DFT results

| formula | symmetry | case | theory | remark | specific surface energy [J/m2] |
|---|---|---|---|---|---|
| Al1 Ca1 Ga1 Ir1 | No. 12 | (001) surface plane, 7.1 Å film | PBEsol | - | 1.2 |
| Bi1 In1 S2 | No. 12 | (010) surface plane, 3.7 Å film | r2SCAN | - | 0.3 |
| Al1 Ta1 | No. 194 | (11-20) surface plane, 8.7 Å film | r2SCAN | - | 2.3 |
| Ni1 Pt1 Si1 | No. 129 | (100) surface plane, 12.4 Å film | r2SCAN-L | doubtful: it includes the strain energy of another functional's geometry | 1.8 |
| Cu1 Pd4 | No. 139 | (110) surface plane, 5.8 Å film | BEEF-vdW | doubtful: it includes the strain energy of another functional's geometry | 1.5 |
| MnRhNiAl | F-43m | (110) surface, 6.2 Å film | PBEsol | - | 2.1 |
| La1 P1 Pd1 | No. 194 | (11-20) surface plane, 4.2 Å film | PBEsol | - | 1.4 |
| Al2 Se4 Te1 | No. 87 | (101) surface plane, 9.7 Å film | r2SCAN+D4 | doubtful: it includes the strain energy of another functional's geometry | 0.4 |